We ran DFT (PBEsol) on Ga3InS4 (Pm) and found that its density is 4.527 g/cm³, its mean distance to the nearest neighbour is 2.355 Å, its lattice constant a is 4.541 Å, its lattice constant b is 3.703 Å, its lattice constant c is 9.868 Å and its β of the conventional cell is 91.05 °. We ran DFT (PBEsol) on Al4GaIn5Sb10 (Pm) and found that its density is 5.142 g/cm³, its mean distance to the nearest neighbour is 2.704 Å, its lattice constant a is 7.744 Å, its lattice constant b is 4.499 Å, its lattice constant c is 18.43 Å and its β of the conventional cell is 97.93 °.